rutile TiO2 supercell (12 formula units) containing 1 oxygen vacancy and 2 In substituting for Ti, lowest arrangement found, stress-free, space group Pm, the ideal rutile cell's axes a ≤ b, single domain at 0 K and fixed strain | PBEsol (remark: the same calculation in r2SCAN+rVV10 missed its lab check; the rutile cell can't hold a distortion that may lower it; the cell is polar, so this may be a frozen ferroelectric's response; undoped rutile TiO2 comes out much too soft) | isotropic average of the static dielectric tensor 57.5 | a-axis static dielectric constant 49.6 | static εr along b 49.6 | static permittivity εc 73.4
short-circuited Pt(111)/Hf0.5Zr0.5O2(111)/Pt(111) capacitor with the film in the ferroelectric Pca2_1 phase, 6 cation planes thick, ordered alloy, fcc Pt strained to fit the film, abrupt single-domain model, polarization counted from cubic fluorite, at the interface that the polarization points toward | r2SCAN+rVV10 (remark: not checked against measurements; an electrode reconstructed) | number of contacts per unit area between film Zr and electrode Pt atoms 13.3 per nm² | length of the shortest contact between zirconium in the film and platinum in the electrode 2.89 Å | average Zr(film)–Pt(electrode) bond length 3.25 Å
gas-phase oxidative addition of NH3 to Co(CH2CHCH2)(CO)2 to form CoH(CH2CHCH2)(NH2)(CO)2 | CCSD(T)//ωB97X-D3(BJ) (remark: the same calculation in ωB97M-V missed its lab check on activation energies; a large T1 diagnostic; its basis overbinds saddles with such heavy atoms, so the barrier is probably too low) | activation enthalpy at 298 K relative to the separated reactants on the singlet surface 123.9 kJ/mol
Si2N2O (space group Cmc21), substitutional P on the Si site (P_Si), global-minimum configuration found for each charge state | r2SCAN (remark: not checked against measurements) | lowest principal value of the defect elastic dipole, q = +1, Fermi energy at the valence-band maximum (expansion positive) -8.6 eV | middle of the three eigenvalues of the elastic dipole P, charge state q = +1, Fermi level pinned at the VBM, P > 0 for expansion -7.5 eV | highest elastic dipole principal value for the defect with charge +1, Fermi level at the top of the valence band (expansion positive) -5.4 eV
gaseous SiBr(NMe2), name: bromo(dimethylamido)silicon | CCSD(T)//ωB97X-D3(BJ) (remark: not checked against measurements) | IP_vert 8.95 eV | first adiabatic ionization energy 8.48 eV | AEA 0.41 eV | vertical detachment energy of the anion 1.31 eV
hydroxyl-terminated α-Al2O3(0001) (15.3 μ-OH/nm²), loss peak (mostly the O-H stretch of OH bonded to two Al; the lower in wavenumber of 2 such) in the infrared difference spectrum (after less before, reacting groups only, field normal to the surface, 20 cm-1 line width) of the step O-H* + SiMe2(NMe2)2 → O-SiMe2(NMe2)* + HNMe2, cell covering 1.4 square nanometres | r2SCAN+rVV10 (remark: such values missed their lab check in r2SCAN+rVV10; the product may have lower forms) | harm. freq. 3806 cm^-1
Pca2_1 ZrO2 (011) slab in vacuum (8 cation layers), polar axis ∥ c, 1 (O → NH)/38 Å² on each face, +/− faces defined by as-cut P | r2SCAN+rVV10 (remark: not checked against measurements; the film left that phase as it relaxed, and what it became depends on the search) | eff. coordination no., cation layer 7 from the positive-polarization side 6.4 | eff. coordination no., cation layer 8 from the positive-polarization side 5.6
gaseous MoOI3 | PBE0-D3(BJ) | d(Mo-I), central atom to ligand 2.593 Å | d(Mo-O), central atom to ligand 1.641 Å | central-atom Mo partial charge, IAO scheme 1.03 e | atoms-in-molecules (AIM) charge of the central Mo 1.73 e
Chevrel phase Mo6InSe8, crystal structure from r2SCAN | r2SCAN + Boltzmann transport with a constant mean free path (remark: this method missed its lab check; a component's sign depends on the scattering that is assumed; the bands' parts of the mean Hall coefficient nearly cancel, so unequal scattering could change even its sign) | low-field Hall coefficient R0 for H ∥ a at T = 295 K 1.65 ×10⁻¹⁰ m³/C | ordinary Hall coefficient R0 in the low-field limit (T = 295 K, H ∥ c, negative for electrons) -5.75 ×10⁻¹⁰ m³/C | ordinary Hall coefficient R0 in the weak-field limit at 295 K, averaged over directions (negative for electron-like carriers) -0.817 ×10⁻¹⁰ m³/C
amorphous InGaZnO_x (In/Ga/Zn molar ratio 2/3/1), Ga atom (bonded to 5 O at 1.87 to 2.03 Å), non-defective cell, melt-quench realization 1 | HSE06 on r2SCAN geometries (remark: such values missed their lab check; a learned potential made the glass) | nuclear quadrupole coupling constant C_Q of ⁷¹Ga 28.4 MHz
bare Si(001)-2×1 surface, reaction GeH2(g) → GeH2* (addition to dangling bonds; the Ge atom bridges the two sites) at the two atoms of one dimer (bare Ge and bare Ge), cell cross-section 2.36 nm² parallel to the surface | r2SCAN+rVV10 | newly formed Ge–Ge bond length in the product (shorter of two) 2.40 Å | d(Ge–Ge) in the product, longer of two new bonds 2.44 Å
Si(100)-(2×1), with one H on each dimer atom, then modified (added HCl: 2.5 per nm²), recoil ejection of Cl from the surface, kick along the outward normal to the Cl atom, which has 1 Cl-Si bond to the surface and is outermost, 1.18 nm² cell at 0 K, one trajectory after a recoil of 4.792 eV | r2SCAN molecular dynamics | magnetisation integrated within the Cl's atomic spheres at t = 10.2 fs 0.00 μB | magnetisation integrated within the Cl's atomic spheres at t = 22.09 fs 0.00 μB | magnetisation integrated within the Cl's atomic spheres at t = 35.26 fs 0.00 μB | magnetisation integrated within the Cl's atomic spheres at t = 57.26 fs 0.00 μB | magnetisation integrated within the Cl's atomic spheres at t = 118.86 fs 0.05 μB | magnetisation integrated within the Cl's atomic spheres at t = 190.52 fs 0.08 μB
gaseous Ga(CH3)3 | ωB97X-D3(BJ) | μ 0.00 D
B1 MgO, substitutional Co on the Mg site (Co_Mg) | r2SCAN with HSE06 band edges (remark: this method missed its lab check) | most positive thermodynamically stable charge state 2 e | q_min (lowest stable charge state) -1 e
free-standing (110) slab of tetragonal (P42/nmc) HfO2 with 4 cation layers, planes indexed in a 3.6 Å × 3.6 Å × 5.2 Å cell, no surface passivation, after symmetry-constrained in-plane cell relaxation, using pre-relaxation areas | r2SCAN+rVV10 (remark: not checked against measurements; keeps its phase only while its symmetry is held; the k-mesh can miss a band edge) | E_vac − E_CBM(bulk) averaged over both faces 3.27 eV
low quartz (SiO2), substitutional Al on the Si site next to substitutional C on the O site (Al_Si–C_O), charge +3, atom: Al with 4 O at 1.67 to 1.94 Å and 1 Si at 2.63 Å, part of the defect | r2SCAN ΔSCF (remark: such values missed their lab check, which had only other elements) | Al 2p core-level binding energy shift relative to substitutional Al on the Si site in charge state -1 5.36 eV | initial-state component of the Al 2p XPS chemical shift, referenced to aluminum substituting for silicon in the -1 charge state 5.38 eV | final-state contribution to the Al 2p core-level shift relative to Al on the Si site in charge state -1 -0.02 eV